First-principles data

GaSiO3 in I41/a
functional: r2SCAN meta-GGA
density: 3.07 g/cm³
energy above competing phases: 133 meV/atom
cohesive energy: 5.59 eV/atom

LiMn₂(PO₄)(P₂O₇) in C2
functional: r2SCAN meta-GGA
remark: the magnetic order is undecided
largest atomic moment: 3.24 μB
magnetisation: 0.00 T
lead of parallel spins over the best other order: 0.0 meV per magnetic atom

Na₂HgSiTe₄ in I4̄2m
functional: HSE06 hybrid DFT
computed band gap: 0.95 eV

Li₄BiFeTe₂O₁₂(1̄11) slab in P1
functional: r2SCAN meta-GGA
remark: perhaps lowered by a distortion
surface energy: 1.01 J/m2

CuAlTeS(101) slab in I2₁2₁2₁
functional: r2SCAN meta-GGA
surface energy: 0.32 J/m2

ordered MgSe₀.₇₅S₀.₂₅ in R3m
functional: r2SCAN+rVV10, for one domain at 0 K
size of the longitudinal piezoelectric coefficient d along c: 5.6 pC/N

Dy₂Se₂S in Immm
functional: r2SCAN+rVV10
largest acousto-optic figure of merit for longitudinal sound: 40.22 10⁻¹⁵ s³/kg
largest Brillouin figure n⁷p²/ρv: 1257.8 10⁻⁹ m² s/kg
change of the mean refractive index with pressure: 25.94 10⁻³ per GPa
largest stress-optic coefficient: 16.31 per TPa

rock-salt SnAs in Fm-3m
functional: r2SCAN, with independent particles
film's extinction coefficient k at 193 nm: 1.94
film's refractive index n at 193 nm: 1.25
thickness for an optical density of 3 at 193 nm: 57 nm